First-principles data

We ran r2SCAN on ScAg8 (I4/mmm) and found that its field gradient Vzz (Sc) is -1.80 ×10²¹ V/m², its field gradient's asymmetry (Sc) is 0.00, its quadrupole coupling size (Sc) is 9.56 MHz and its highest NQR line (Sc) is 2.05 MHz.